First-principles data

Within WC, barium titanium zirconium oxide (Ba3Ti2ZrO9) (space group Amm2, orthorhombic) is found to have a calculated smallest direct gap of 2.563 eV.

A freestanding sheet of TiSSe was studied in PBEsol, where its mean nearest-neighbor separation equals 2.459 Å, its distance between the outermost atomic planes equals 3.110 Å, its unit cell dimension a equals 3.360 Å and its avg. NN distance at the Ti site (6 neighbors) equals 2.488 Å.

Ge2SbBiTe5 (space group P3m1) was studied in rSCAN (remark: doubtful: it includes the strain energy of another functional's geometry), where its ΔE_f equals -0.10 eV/atom.

Within PBE, TaSbO5 (space group Pm, monoclinic) is found to have a unit cell dimension a of 3.895 Å, a cell parameter along the b axis of 3.863 Å, a unit cell dimension c of 6.817 Å, a calculated density of 6.427 g/cm³, a mean nearest-neighbor separation of 1.937 Å and a conventional unit cell angle β of 105.4 deg.